{"formula": "amorphous InGaZnO₄ cooled from the melt at 270 K/ps", "case": "O atom (bonded to 1 In, 1 Ga and 1 Zn; 3.48 Å from the defect) at an O vacancy with one H 4.0 Å away (charge -1; as H on metal; the missing O was bonded to 2 In and 1 Ga; the metals nearest to the vacant site are Zn at 1.7 Å, In at 2.0 Å, In at 2.5 Å, Zn at 3.0 Å and Ga at 3.5 Å)", "xc": "LAK on r2SCAN geometries", "remark": "such values missed their lab check; a learned potential made the glass; it may ionize in a larger cell; metals trap two of the electrons, and in HSE06 such forms are almost never as stable as charge +1; the sign means little, as η is near 1", "quadrupole coupling C_Q of ¹⁷O [MHz]": 3.59}
{"formula": "amorphous In₂O₃", "case": "O atom (bonded to 3 In; 3.17 Å from the defect) at interstitial H (charge +1; as a hydroxyl; nearest metals In at 2.6 Å, In at 2.7 Å, In at 3.1 Å, In at 3.3 Å and In at 3.4 Å)", "xc": "r2SCAN", "remark": "such values missed their lab check; a learned potential made the glass; includes a lasting rearrangement of the glass; the sign means little, as η is near 1", "quadrupole coupling C_Q of ¹⁷O [MHz]": 3.82, "field-gradient asymmetry η": 0.96}
{"formula": "amorphous InGaZnO_x (In/Ga/Zn molar ratio 2/3/1)", "case": "O atom (bonded to 1 In and 2 Ga; to 1 In, 2 Ga and 1 Zn without the defect; 2.37 Å from the defect) at an O vacancy (charge +2; the missing O was bonded to 1 In and 2 Ga; nearest metals In at 1.9 Å, Ga at 2.5 Å, Ga at 2.6 Å, Ga at 3.0 Å and Ga at 3.3 Å)", "xc": "LAK on r2SCAN geometries", "remark": "such values missed their lab check; a learned potential made the glass", "quadrupole coupling C_Q of ¹⁷O [MHz]": 4.05}
{"formula": "amorphous Ga₂O₃", "case": "O atom (bonded to 3 Ga; 2.77 Å from the defect) at interstitial H (charge -1; as H on metal; nearest metals Ga at 1.6 Å, Ga at 2.0 Å, Ga at 3.1 Å, Ga at 3.6 Å and Ga at 3.6 Å)", "xc": "r2SCAN", "remark": "such values missed their lab check; a learned potential made the glass; usually not the lowest form at this charge", "quadrupole coupling C_Q of ¹⁷O [MHz]": 6.35, "field-gradient asymmetry η": 0.55}
{"formula": "amorphous In-Ga-Zn oxide (In:Ga:Zn = 1:3:6)", "case": "O atom (bonded to 1 In, 2 Ga and 1 Zn; 2.58 Å from the defect) at an O vacancy (charge 0; the missing O was bonded to 1 Ga and 3 Zn; nearest metals Zn at 1.7 Å, Zn at 1.7 Å, Zn at 1.9 Å, Ga at 2.1 Å and Ga at 3.3 Å)", "xc": "r2SCAN", "remark": "such values missed their lab check; a learned potential made the glass", "quadrupole coupling C_Q of ¹⁷O [MHz]": 4.70, "field-gradient asymmetry η": 0.49}
{"formula": "amorphous InGaZnO_x (In/Ga/Zn molar ratio 4/1/1)", "case": "O atom (bonded to 3 In; to 4 In without the defect; 3.21 Å from the defect) at interstitial H (charge -1; as a hydroxyl; nearest metals In at 2.6 Å, In at 2.7 Å, In at 2.7 Å, In at 2.7 Å and In at 2.7 Å)", "xc": "r2SCAN", "remark": "such values missed their lab check; a learned potential made the glass; the structure isn't a minimum in HSE06; it may ionize in a larger cell; metals trap two of the electrons, and in HSE06 such forms are almost never as stable as charge +1", "quadrupole coupling C_Q of ¹⁷O [MHz]": 4.84, "field-gradient asymmetry η": 0.09}
{"formula": "amorphous gallium zinc oxide with an atomic Ga:Zn ratio of 2:1", "case": "O atom (bonded to 2 Ga and 1 Zn; 3.59 Å from the defect) at an O vacancy (charge +2; the missing O was bonded to 2 Ga and 2 Zn; nearest metals Ga at 2.1 Å, Zn at 2.2 Å, Ga at 2.4 Å, Ga at 3.5 Å and Zn at 3.5 Å)", "xc": "r2SCAN", "remark": "such values missed their lab check; a learned potential made the glass; includes a lasting rearrangement of the glass", "quadrupole coupling C_Q of ¹⁷O [MHz]": 5.26, "field-gradient asymmetry η": 0.10}
{"formula": "amorphous gallium zinc oxide with an atomic Ga:Zn ratio of 1:5", "case": "O atom (bonded to 1 Ga and 3 Zn; 2.95 Å from the defect) at an O vacancy (charge 0; the missing O was bonded to 4 Zn; nearest metals Zn at 1.5 Å, Zn at 1.8 Å, Zn at 1.9 Å, Zn at 2.5 Å and Zn at 3.3 Å)", "xc": "LAK on r2SCAN geometries", "remark": "such values missed their lab check; a learned potential made the glass", "quadrupole coupling C_Q of ¹⁷O [MHz]": -2.73}
{"formula": "amorphous In-Ga oxide (In:Ga = 1:2)", "case": "O atom (bonded to 2 Ga at 1.77 to 1.78 Å), defect-free, quenched sample 6", "xc": "LAK on r2SCAN geometries", "remark": "such values missed their lab check; a learned potential made the glass", "quadrupole coupling C_Q of ¹⁷O [MHz]": -6.27}
{"formula": "amorphous In-Zn oxide (In:Zn = 2:1)", "case": "O atom (bonded to 2 In and 2 Zn; 3.15 Å from the defect) at an O vacancy (charge 0; the missing O was bonded to 3 In; nearest metals In at 1.3 Å, In at 1.7 Å, In at 3.4 Å, Zn at 3.5 Å and In at 3.5 Å)", "xc": "LAK on r2SCAN geometries", "remark": "such values missed their lab check; a learned potential made the glass; the structure isn't a minimum in HSE06; it may ionize in a larger cell; includes a lasting rearrangement of the glass", "quadrupole coupling C_Q of ¹⁷O [MHz]": 2.16}
{"formula": "amorphous In-Ga oxide (In:Ga = 3:1)", "case": "O atom (neighbours Ga at 1.86 Å (which has 4 O), In at 2.05 Å (4 O), In at 2.37 Å (6 O); 2.42 Å from the defect) at an O vacancy (charge 0; the missing O was bonded to 2 In and 1 Ga; nearest metals In at 1.6 Å, Ga at 1.6 Å, In at 2.3 Å, In at 3.2 Å and Ga at 3.5 Å)", "xc": "r2SCAN", "remark": "such values missed their lab check; a learned potential made the glass", "quadrupole coupling C_Q of ¹⁷O [MHz]": 5.27, "field-gradient asymmetry η": 0.33}
{"formula": "amorphous indium gallium oxide with an atomic In:Ga ratio of 1:5", "case": "O atom (bonded to 1 In and 3 Ga at 1.91 to 2.55 Å), non-defective cell, melt-quench realization 5", "xc": "LAK on r2SCAN geometries", "remark": "such values missed their lab check; a learned potential made the glass", "quadrupole coupling C_Q of ¹⁷O [MHz]": 2.44}
{"formula": "amorphous InGaZnO_x (In/Ga/Zn molar ratio 3/1/1)", "case": "O atom (of a hydroxyl; neighbours Zn at 2.00 Å (which has 4 O), In at 2.24 Å (5 O), In at 2.52 Å (5 O); H at 0.992 Å; 0.99 Å from the defect) at an O vacancy holding two H (charge +2; as one H on metal and a hydroxyl; the missing O was bonded to 3 In and 1 Zn; nearest metals In at 2.1 Å, In at 2.2 Å, Zn at 2.7 Å, In at 2.7 Å and Zn at 2.9 Å)", "xc": "HSE06 on r2SCAN geometries", "remark": "such values missed their lab check; a learned potential made the glass", "quadrupole coupling C_Q of ¹⁷O [MHz]": -3.57, "field-gradient asymmetry η": 0.50}
{"formula": "amorphous indium zinc oxide with an atomic In:Zn ratio of 1:1", "case": "O atom (of a hydroxyl; neighbours Zn at 1.98 Å (which has 4 O), In at 2.15 Å (5 O), Zn at 2.20 Å (4 O); H at 1.004 Å; 1.0 Å from the defect) at interstitial H (charge +1; as a hydroxyl; nearest metals Zn at 2.5 Å, Zn at 2.5 Å, In at 2.6 Å, Zn at 2.9 Å and Zn at 2.9 Å)", "xc": "LAK on r2SCAN geometries", "remark": "such values missed their lab check; a learned potential made the glass", "quadrupole coupling C_Q of ¹⁷O [MHz]": -4.39, "field-gradient asymmetry η": 0.49}
{"formula": "amorphous indium zinc oxide with an atomic In:Zn ratio of 1:2", "case": "O atom (bonded to 2 In and 2 Zn; 3.24 Å from the defect) at an O vacancy holding one H (charge +1; as H on metal; the missing O was bonded to 4 Zn; nearest metals Zn at 1.9 Å, Zn at 1.9 Å, Zn at 2.0 Å, Zn at 2.5 Å and Zn at 3.5 Å)", "xc": "LAK on r2SCAN geometries", "remark": "such values missed their lab check; a learned potential made the glass; the sign means little, as η is near 1", "quadrupole coupling C_Q of ¹⁷O [MHz]": 1.67}
{"formula": "amorphous InGaZnO_x (In/Ga/Zn molar ratio 3/2/1)", "case": "O atom (bonded to 4 In at 2.08 to 2.18 Å), non-defective cell, melt-quench realization 8", "xc": "LAK on r2SCAN geometries", "remark": "such values missed their lab check; a learned potential made the glass", "quadrupole coupling C_Q of ¹⁷O [MHz]": -1.84}